Calculated properties

cubic SrTiO3 (space group Pm-3m), Ir on Ti's site
functional: DD-RSH-CAM
dNN(Ir–O) at q = 0: 1.96 Å
off-center distance of the Ir dopant, charge state 0: 0.00 Å
dNN(Ir–O) at q = -1: 2.02 Å
off-center distance of the Ir dopant, charge state -1: 0.00 Å

wurtzite BeO (space group P63mc), Ir on Be's site
functional: DFT-r2SCAN
dNN(Ir–O) at q = -1: 1.98 Å
off-center distance of the Ir dopant, charge state -1: 0.31 Å
dNN(Ir–O) at q = -2: 1.97 Å
off-center distance of the Ir dopant, charge state -2: 0.63 Å
dNN(Ir–O) at q = -3: 2.00 Å
off-center distance of the Ir dopant, charge state -3: 0.54 Å

C-type O3Sc2, Ir atom occupying a Sc lattice site, on the 8a site with 6 O neighbours at a mean 2.12 Å
functional: DFT-HSE06
dNN(Ir–O) at q = 0: 2.09 Å
off-center distance of the Ir dopant, charge state 0: 0.01 Å
dNN(Ir–O) at q = -1: 2.12 Å
off-center distance of the Ir dopant, charge state -1: 0.00 Å
dNN(Ir–O) at q = -3: 1.97 Å
off-center distance of the Ir dopant, charge state -3: 1.19 Å

cubic O3Y2, Ir atom occupying an Y lattice site, on the 8a site with 6 O neighbours at a mean 2.28 Å
functional: DD-RSH-CAM
remark: this charge state isn't settled
dNN(Ir–O) at q = -4: 2.05 Å
off-center distance of the Ir dopant, charge state -4: 1.43 Å